Crystal  Space group  Theory  Result
monoclinic Rb2TlInCl4  P2/m  r2SCAN+rVV10  density of states effective mass for electrons 0.50 m_0; conduction-band effective DOS at room temperature 8.8e+18 cm⁻³; spacing of the two lowest CBs 0.58 eV; effective hole mass 5.1 m_0; DOS effective mass m*_DOS (holes) 6.4 m_0; VB effective density of states at room temperature 4.1e+20 cm⁻³
orthorhombic C4H12Cl4N2Pt  Cmce  r2SCAN+rVV10  density of states effective mass for electrons 2.6 m_0; conduction-band effective DOS at room temperature 1.1e+20 cm⁻³; spacing of the two lowest CBs 0.73 eV; effective hole mass 11 m_0; DOS effective mass m*_DOS (holes) 14 m_0; VB effective density of states at room temperature 1.3e+21 cm⁻³
SrAg2PdF6  P21/c  r²SCAN  density of states effective mass for electrons 14 m_0; conduction-band effective DOS at room temperature 1.3e+21 cm⁻³; spacing of the two lowest CBs 0.00 eV; effective hole mass 4.6 m_0; DOS effective mass m*_DOS (holes) 6.4 m_0; VB effective density of states at room temperature 4.1e+20 cm⁻³
(H3O)Cl·H2O  P21/c  r2SCAN+rVV10  density of states effective mass for electrons 0.44 m_0; conduction-band effective DOS at room temperature 7.3e+18 cm⁻³; spacing of the two lowest CBs 1.15 eV; effective hole mass 3.3 m_0; DOS effective mass m*_DOS (holes) 5.8 m_0; VB effective density of states at room temperature 3.5e+20 cm⁻³
trigonal NaPdIO6  P-31c  r²SCAN  density of states effective mass for electrons 13 m_0; conduction-band effective DOS at room temperature 1.2e+21 cm⁻³; spacing of the two lowest CBs 0.00 eV; effective hole mass 5.8 m_0; DOS effective mass m*_DOS (holes) 12 m_0; VB effective density of states at room temperature 9.9e+20 cm⁻³
trigonal InGaIrO6  P-31c  r²SCAN  density of states effective mass for electrons 8.2 m_0; conduction-band effective DOS at room temperature 5.9e+20 cm⁻³; CB1–CB2 separation within the CBM spin channel 0.00 eV; effective hole mass 2.6 m_0; DOS effective mass m*_DOS (holes) 3.9 m_0; VB effective density of states at room temperature 1.9e+20 cm⁻³
orthorhombic CdGeAsP  I2_12_12_1  r²SCAN  density of states effective mass for electrons 0.062 m_0; conduction-band effective DOS at room temperature 3.9e+17 cm⁻³; spacing of the two lowest CBs 0.84 eV; effective hole mass 0.30 m_0; DOS effective mass m*_DOS (holes) 0.34 m_0; VB effective density of states at room temperature 5e+18 cm⁻³
monoclinic Rb3La2PrTe6  C2/m  r2SCAN+rVV10  density of states effective mass for electrons 1.4 m_0; conduction-band effective DOS at room temperature 4.2e+19 cm⁻³; spacing of the two lowest CBs 0.17 eV; effective hole mass 0.72 m_0; DOS effective mass m*_DOS (holes) 1.4 m_0; VB effective density of states at room temperature 3.9e+19 cm⁻³